HSE06 run on purple plague (AuAl2) in No. 225, (001) plane strained biaxially by +2.4%, remaining dimensions unchanged finished: calculated bandgap = 0.00 eV [measured: unstrained AuAl2 (Fm-3m): band gap = 0 eV (a metal, no gap)]
optB86b-vdW run on Cu2ZnGeSe3Te in No. 8, using the Cu2CdGeSe3Te cell parameters finished: density of states N(E) averaged over approximately EF ± 0.2 eV = 0.093 states/eV per atom